DFT results

- trigonal V6Hf3LaSr8O27 (P-31m, No. 162): r2SCAN (remark: the magnetic order is undecided) net moment 0.0 μB per atom
- InSe (Pnnm), temperature: 300: r2SCAN+rVV10 lattice thermal conductivity along c at 300 K by the Boltzmann equation in r2SCAN 4.65 W/(m K) [experimental value: InSe (γ, R3m): thermal conductivity = 0.76 W/(m K) (along c)]
- orthorhombic In5Ni3Zn2Li5O15 (Imm2, No. 44): r2SCAN energy of formation -1.7 eV per atom
- BaTl2O (P4/nmm): r2SCAN energy of formation -1.3 eV per atom
- TlInSe2 (R3m), temperature: 300, bands: hse06, doping: 19: Boltzmann transport with scattering in proportion to the density of states (r2SCAN's bands fitted to HSE06's, with spin-orbit coupling) Seebeck coefficient with 10¹⁹ electrons per cm³ at 300 K, with scattering in proportion to the density of states -173 μV/K, Seebeck coefficient with 10¹⁹ holes per cm³ at 300 K, with scattering in proportion to the density of states 262 μV/K
- rhombohedral Ti2FeMnO6 (R3, No. 146): HSE06 largest atomic moment 4.15 μB, magnetisation 0.11 T, lead of parallel spins over the best other order -28 meV per magnetic atom
- orthorhombic Be5Si2N6 (Pmm2, No. 25): r2SCAN bulk modulus 239 GPa
- monoclinic Ti5La2O13 (C2, No. 5): r2SCAN energy of formation -3.4 eV per atom